Computed values

Within rev-vdW-DF2, the reaction CH3NC(CH3)NC* → CH2NC(CH3)NC* + H* on Co/Si-terminated CoSi(100) (remark: not checked against measurements) is found to have an energy change of the surface reaction, each species adsorbed on its own of 0.27 eV.
the reaction Ir(cyclo[C(CHCH3)CHCHCHCH])(CO)2* → Ir(CO)2* + cyclo[C(CHCH3)CHCHCHCH]* on Ir(111) was studied in rev-vdW-DF2 (remark: this method puts whole depositions too far uphill), where its energy change of the surface reaction, each species adsorbed on its own equals -0.12 eV.
The reaction Ge-H* + PCl3 → Ge-Cl* + PHCl2 on H/Ge(100)-(2×1) at one H per dimer atom (A = 1.28 nm² per cell) was studied in rev-vdW-DF2//r2SCAN+rVV10 (remark: not checked against measurements), where its reaction energy to the adsorbed products, relative to the separated reactants equals -0.70 eV, its overall reaction energy, separated reactants to separated products equals -0.42 eV and its by-product desorption energy equals 0.28 eV.
The reaction O-[C4H12NSi]* + Ta(NMe2)5 → O-Ta(NMe2)4* + [C4H12NSi]NMe2 (Ta(NMe2)5 = pentakis(dimethylamido)tantalum) at a full inhibitor layer of bis(dimethylamino)dimethylsilane (bound by SiMe2(NMe2)2 + H* → SiC4H12N* + C2H7N; 2.1 per nm²) on amorphous SiO₂ film surface with an areal OH density of 4.1/nm² (A = 1.45 nm² per cell) was studied in ωB97M-V//r2SCAN+rVV10 (remark: not checked against measurements; one patch of a glass that a learned potential made; the slab has a lower form), where its reaction energy to the adsorbed products, relative to the separated reactants equals 0.62 eV and its overall reaction energy, separated reactants to separated products equals 0.07 eV.
The reaction [C4H9S]* + AlMe2(OiPr) → Me* + [C4H9S]AlMe(OiPr) (AlMe2(OiPr) = isopropoxodimethylaluminium) at a full inhibitor layer of butanethiol (bound by BuSH → C4H9S* + ½ H2; 5.7 per nm²) on clean Ru(0001) (A = 1.57 nm² per cell) was studied in rev-vdW-DF2//r2SCAN+rVV10 (remark: not checked against measurements), where its overall reaction energy, separated reactants to separated products equals 1.61 eV.
Within RPBE//rev-vdW-DF2, the dissociation of adsorbed Al(CH₃)F₂ into adsorbed Al(CH₃)F and F on Rh(111) (remark: this method puts whole depositions too far uphill) is found to have an energy change of the surface reaction, each species adsorbed on its own of 0.98 eV.
Within r2SCAN+rVV10//rev-vdW-DF2, the reaction Ti(N(CH3)2)3(NH2)(Cp)* → Ti(N(CH3)2)3Cp(NH)* + H* on N/Ti-terminated TiN(100) (remark: this method puts whole depositions too far uphill) is found to have an energy change of the surface reaction, each species adsorbed on its own of 0.34 eV.
Within optB88-vdW//rev-vdW-DF2, the reaction cyclo[C(CH3)CH2CH2CHCH]* → MeCpH* + H* on Pt(111) (MeCpH: 1-methylcyclopentadiene) (remark: not checked against measurements) is found to have an energy change of the surface reaction, each species adsorbed on its own of -0.14 eV.
the reaction HCN* → CN* + H* on Co/Si-terminated CoSi2(110) was studied in rev-vdW-DF2 (remark: not checked against measurements), where its energy change of the surface reaction, each species adsorbed on its own equals 0.37 eV.
Within rev-vdW-DF2, the decomposition of SiBrCl* into SiBr* and Cl* over Si/Ti-terminated TiSi₂(131) in the C54 phase (lattice constants ordered a < b < c) (remark: not checked against measurements) is found to have an energy change of the surface reaction, each species adsorbed on its own of 0.21 eV.
the elementary step SiHCl₃* → SiHCl₂* + Cl* on the Si-terminated (210) surface of HfSi (cell with b < c < a) was studied in RPBE//rev-vdW-DF2 (remark: not checked against measurements), where its energy change of the surface reaction, each species adsorbed on its own equals -0.94 eV.
the dissociation of adsorbed CH₂C(C)O into adsorbed CHC(C)O and H on Mo(321) was studied in optB88-vdW//rev-vdW-DF2 (remark: not checked against measurements), where its energy change of the surface reaction, each species adsorbed on its own equals -0.39 eV.
The reaction Si-H* + Mo(NMe2)4 → Si-NMe2* + MoH(NMe2)3 (Mo(NMe2)4 = tetrakis(dimethylamido)molybdenum) on H/Si(100)-(2×1) at one H per dimer atom (A = 1.18 nm² per cell) was studied in optB88-vdW//r2SCAN+rVV10 (remark: not checked against measurements), where its overall reaction energy, separated reactants to separated products equals 0.34 eV.
The reaction HfCl4 → HfCl3* + Cl* at a full inhibitor layer of (dimethylamino)trimethylsilane (bound by SiMe3(NMe2) → SiC4H12N* + CH3*; 0.9 per nm²) on bare amorphous Al2O3 (1.11 nm² cell) was studied in ωB97M-V//r2SCAN+rVV10 (remark: not checked against measurements; in the adsorbed product the ligand only bridges to the surface; one patch of a glass that a learned potential made), where its reaction energy to the adsorbed products, relative to the separated reactants equals -2.05 eV.
The reaction MoO2Cl2 → MoO2Cl* + Cl* at a full inhibitor layer of ethanol (bound by EtOH → C2H5O* + ½ H2; 5.4 per nm²) on clean Co(0001) (A = 1.47 nm² per cell) was studied in optB88-vdW//r2SCAN+rVV10 (remark: not checked against measurements; the inhibitors move aside, over an unknown barrier), where its reaction energy to the adsorbed products, relative to the separated reactants equals -1.00 eV.
Within RPBE//rev-vdW-DF2, MoH₂* → MoH* + H* on the Si-terminated (101̄1) surface of hexagonal MoSi₂ (remark: this method puts whole depositions too far uphill; the surface itself rearranges; an adsorbed atom has sunk below the surface) is found to have an energy change of the surface reaction, each species adsorbed on its own of -0.14 eV.
CH₃CCH₂(a) → CH₂CCH₂(a) + H(a) on IrAl(110)-Al/Ir was studied in rev-vdW-DF2 (remark: not checked against measurements), where its energy change of the surface reaction, each species adsorbed on its own equals -0.03 eV.
Within RPBE//r2SCAN+rVV10, the ligand transfer F* + BBr3 → Br* + BFBr2, which hands Br to a top Hf atom (originally bonded to 5 F and 3 O) on fluorinated m-HfO₂(1̄11) with 18.3 F/nm² (surface area of 1.31 nm² per cell) (remark: not checked against measurements; a surface atom is also pulled from its site; the product has a lower form; the starting site has a lower form; the surface is metastable, as it has a lower form) is found to have an overall reaction energy, separated reactants to separated products of -0.99 eV and an E_des of the gaseous product of -0.74 eV.
The reaction [C4H9S]* + Hf(NEtMe)4 → NEtMe* + [C4H9S]Hf(NEtMe)3* (Hf(NEtMe)4 = tetrakis(ethylmethylamido)hafnium) at a full inhibitor layer of butanethiol (bound by BuSH → C4H9S* + ½ H2; 6.1 per nm²) on clean Cu(111) (A = 1.48 nm² per cell) was studied in optB88-vdW//r2SCAN+rVV10 (remark: not checked against measurements; a product has no bond to the surface, and might desorb; a surface atom is drawn up, over an unknown barrier; the separated products may be too high), where its overall reaction energy, separated reactants to separated products equals 3.68 eV.
CO₂(a) → CO(a) + O(a) on RhAl(110)-Al/Rh was studied in RPBE//rev-vdW-DF2 (remark: not checked against measurements), where its energy change of the surface reaction, each species adsorbed on its own equals -1.28 eV.
Within ωB97M-V//r2SCAN+rVV10, the reaction Hf(NMe2)4 → Hf(NMe2)3* + NMe2* (dissociative adsorption) on bare GaN(10-10) (0.99 nm² cell) (remark: not checked against measurements; other bonds change too) is found to have a reaction energy ΔE, separated reactants → product of -4.65 eV.
the SiH₃N(CH₃)₂* fragmentation step giving N(CH₃)₂* + SiH₃* on an W(110) slab was studied in r2SCAN+rVV10//rev-vdW-DF2 (remark: not checked against measurements), where its energy change of the surface reaction, each species adsorbed on its own equals -0.21 eV.
the reaction Ni(CH2CHCH2)(Cp)* + H* → Ni(CH2CHCH2)* + CpH* on Al/Ni-terminated NiAl(110) was studied in r2SCAN+rVV10//rev-vdW-DF2 (remark: this method puts whole depositions too far uphill), where its energy change of the surface reaction, each species adsorbed on its own equals -0.61 eV.
The reaction Cl* + H* → HCl(g) (recombinative desorption) at the two atoms of one dimer (Si-Cl and C-H) on otherwise clean Si(001)-(2×1) surface (A = 2.36 nm² per surface cell) was studied in RPBE//r2SCAN+rVV10 (remark: not checked against measurements), where its reaction energy with products at infinite separation equals 2.59 eV, its reaction energy, final state = products on the surface before desorption equals 2.73 eV and its product desorption energy equals -0.14 eV.
The reaction PHC(CH3)3* → PH2* + CH2C(CH3)2(g) (β-hydride elimination; the group's β H atom goes to the P atom that bore the alkyl) at the two atoms of one dimer (Ge-PHC(CH3)3 and Ge-H) on otherwise H-passivated Si(001)-2×1 surface with Ge as the topmost atomic layer (A = 2.36 nm² per surface cell) was studied in ωB97M-V//r2SCAN+rVV10 with a CCSD(T) cluster correction (remark: not checked against measurements), where its reaction energy with products at infinite separation equals 1.20 eV, its reaction energy, final state = products on the surface before desorption equals 0.97 eV and its product desorption energy equals 0.23 eV.
the reaction SiH2I* → SiH2* + I* on Si-terminated PtSi(011) (axes b < a < c) was studied in optB88-vdW//rev-vdW-DF2 (remark: not checked against measurements), where its energy change of the surface reaction, each species adsorbed on its own equals -0.30 eV.
loss of one H atom from adsorbed SiHI to the surface, forming SiI* and H*, on Si-terminated NiSi₂(111) was studied in rev-vdW-DF2 (remark: not checked against measurements), where its energy change of the surface reaction, each species adsorbed on its own equals -0.21 eV.
Within optB88-vdW//rev-vdW-DF2, CH₃CH(CH₃)NC(CH₃)N* → CH₃CH(CH₃)NCCH₃* + N* on the Al-terminated θ-CuAl₂(001) surface (remark: not checked against measurements) is found to have an energy change of the surface reaction, each species adsorbed on its own of -0.04 eV.
The reaction O-H* + MoO2Cl2 → O-MoO2Cl* + HCl at a full inhibitor layer of (dimethylamino)trimethylsilane (bound by SiMe3(NMe2) + H* → SiC3H9* + C2H7N; 2.7 per nm²) on Mo native oxide, modeled as a-MoO₃ with 4.1 OH/nm² (A = 1.46 nm² per cell) was studied in HSE06-D3(BJ)//r2SCAN+rVV10 (remark: not checked against measurements; a surface atom is drawn up, over an unknown barrier; one patch of a glass that a learned potential made), where its overall reaction energy, separated reactants to separated products equals 0.07 eV.
Within rev-vdW-DF2, the dissociation of adsorbed N(CH₃)₃ into adsorbed CH₃N(CH₂)CH₃ and H on Ni(111) (remark: not checked against measurements) is found to have an energy change of the surface reaction, each species adsorbed on its own of -0.05 eV.
Within rev-vdW-DF2, decomposition of surface-bound HCO to CO* and H* on Ru/Si-terminated CsCl-type RuSi (110) (remark: not checked against measurements) is found to have an energy change of the surface reaction, each species adsorbed on its own of -0.94 eV.
the reaction C2H6* → 2 CH3* on Hf/N-terminated HfN(100) was studied in r2SCAN+rVV10//rev-vdW-DF2 (remark: not checked against measurements; the program warned about an electronic state), where its energy change of the surface reaction, each species adsorbed on its own equals -0.85 eV.